r2SCAN predicts that HfFeNi4 (F-43m) has an average QTAIM charge of Hf of 1.67 e, an average QTAIM charge of Fe of 0.29 e and an average QTAIM charge of Ni of -0.49 e.
r2SCAN gives K2Mg2Nb4O13 (C2/m) an average QTAIM charge of K of 0.88 e, an average QTAIM charge of Mg of 1.76 e, an average QTAIM charge of Nb of 2.82 e and an average QTAIM charge of O of -1.27 e.
r2SCAN gives La6InGa5 (Immm) an average QTAIM charge of La of 1.20 e, an average QTAIM charge of In of -1.07 e and an average QTAIM charge of Ga of -1.23 e.
r2SCAN predicts that B4PrRh4 (P42/nmc) has an average QTAIM charge of Pr of 1.70 e, an average QTAIM charge of Rh of -0.29 e and an average QTAIM charge of B of -0.13 e.